We ran HSE06 hybrid DFT on Ba2BiScO5 in Cmc21 and found that its theoretical smallest direct band-gap energy Eg,dir is 3.41 eV, its theoretical band gap with SOC is 2.79 eV and its theoretical minimum vertical band gap in the presence of SOC is 3.11 eV.

When LaSe2F in C2/m is calculated with HSE06 hybrid DFT, the theoretical smallest direct band-gap energy Eg,dir is 1.32 eV and the theoretical band gap with SOC is 1.10 eV.